With PET-OMat-S (machine-learned potential), we obtain for δ-Al$_{3}$Pd$_{2}$ (-1% biaxial strain in the (11-20) plane) a strain energy of 2.493 meV/atom and an average in-plane stress (σ$_{xx}$ + σ$_{yy}$)/2 (tensile > 0) of -2.470 GPa.

With r²SCAN, we obtain for In2AlNAs2 (space group I-4m2) (-0.5% biaxial strain in the (001) plane) a strain energy of 0.413 meV/atom and an average in-plane stress (σ$_{xx}$ + σ$_{yy}$)/2 (tensile > 0) of -0.567 GPa.

Calculations on ZrSnCl$_{6}$ (space group R$\bar{3}$) (-0.8% uniaxial strain along [0001]) with LDA yield a strain energy of 0.154 meV/atom and an applied uniaxial stress (σ > 0 for tension) of -0.246 GPa.

With r2SCAN+D3(BJ), we obtain for monoclinic Bi4SOSe2Cl4 (space group No. 8) (uniaxial ε_[001] = +4.5%, ε⊥ = 0) a strain energy of 4.298 meV/atom and an applied uniaxial stress (σ > 0 for tension) of 1.063 GPa.